Task: estimate the DFT-HSE06 result for a sheet of InSbS4 (P2/m) (1 layer).
Answer: E$_{vac}$ − E$_{CBM}$ 5.7 eV

Task: estimate the vdW-DF3-opt2 result for a 2D slab of InSb$_3$STe$_5$ (Cm, no. 8) (number of layers: 3) (remark: doubtful).
Answer: E$_{vac}$ − E$_{CBM}$ 5.1 eV